Compound	Case	Functional	Remark	Result
a-InGaZnO4 at a low density of 4.75 g/cm³	Ga atom (bonded to 4 O at 1.83 to 1.86 Å) (the higher in coupling of 2 such), melt-quench model no. 8, without defects	r2SCAN with semicore states	such values missed their lab check; a learned potential made the glass	⁷¹Ga QCC (C_Q) -7.5 MHz
amorphous In-Ga-Zn-O (In:Ga:Zn = 2:1:1)	Ga atom (bonded to 5 O; 3.84 Å from the defect) at an O vacancy (charge +2; the missing O was bonded to 4 In; nearest metals In at 2.1 Å, In at 2.5 Å, In at 2.6 Å, In at 2.7 Å and Zn at 3.6 Å)	r²SCAN	such values missed their lab check; a learned potential made the glass	⁷¹Ga QCC (C_Q) -13.0 MHz; quadrupole asymmetry parameter η 0.51
Ga2O3 in the amorphous phase	Ga atom (bonded to 5 O at 1.83 to 2.26 Å), melt-quench model no. 4, without defects	r2SCAN with semicore states	such values missed their lab check; a learned potential made the glass	⁷¹Ga QCC (C_Q) -18.5 MHz